## hydroxylated α-cristobalite SiO2(101) (single silanols, 4.9 OH/nm²), N atom (in C6H18HfN3OZn; bonded to 2 C, Zn and Hf) of the adsorbed product of the step Zn-O-H* + Hf(NMe2)4 → Zn-O-Hf(NMe2)3* + HNMe2 (earlier: ZnMe2 binds at O-H and loses Me as CH4, then H2O replaces the grafted group's Me with OH, releasing CH4), areal coverage of 0.61 per square nanometer
PBEsol ΔSCF on r2SCAN+rVV10 geometries results
remark: not checked against measurements; the product may have lower forms
core-level N 1s binding-energy shift (relative to N bonded to 2 C and Hf in gaseous Hf(NMe2)4): 1.33 eV